DFT results

Hf3Ni2Ge3 [Cmcm]; DFT (PBEsol); K_0 168 GPa
Ag3PTe4 (100) surface [Pmn2_1, no. 31], 8.7 Å thick film; hybrid DFT (HSE06); surface energy γ 0.2 J/m2
Na2AuCoO4 [Amm2]; MACE-MPA-0 (machine-learned potential) (remark: not the ground state); K_0 42 GPa
GdKS2 (11-20) surface [R-3m, no. 166], 6.1 Å thick film; DFT (r2SCAN); EA 2.5 eV
Ni4Co2Zr (101) surface [I4/mmm, no. 139], 7.3 Å thick film; hybrid DFT (HSE06); theoretical VBM–CBM gap 0.0 eV
Ag8Cu, (001) film, about 11 Å thick ({311} on the underlying cubic axes), with Hg for the outermost Ag; MS-B86bl; average DOS within approximately ±0.2 eV of the Fermi level 0.271 states/eV per atom
SrH2PbO2Br2 (010) surface [Cm, no. 8], 8.1 Å thick film; hybrid DFT (HSE06); ionisation energy 6.4 eV
SnGeSeTe (010) surface [R3m, no. 160], 10.4 Å thick film; HISS; EA 4.1 eV
Al8Au4CaSi [P4mm, no. 99], Ag incorporated on the Au sublattice (site 4 of 4), 1 out of 8; r2SCAN+SOC (remark: doubtful); average DOS within approximately ±0.4 eV of the Fermi level 0.248 states/eV per atom
Ag2P2O7 [C2/m], neutral O vacancy (site 3 of 3), 33-atom cell, from the pure elements; DFT (r2SCAN); defect formation energy 2.4 eV
MgCdTe2 [C2/m], (010) surface, 4.2 Å film; r2SCAN+D4+SOC; EA 3.8 eV
NbTi2SiC4 [P3m1], Ge substituting for C (next to 3 Si and 1 Ti), 1 in 16; DFT (r2SCAN); ΔE_sub 1.6 eV